Computed values

Q: What does r2SCAN meta-GGA give for BiIn₆S₁₂Sb [Pm]?
A: The mixing enthalpy with respect to P21/m BiIn₃S₆ and P21/m SbIn₃S₆ is -0.155 meV/atom.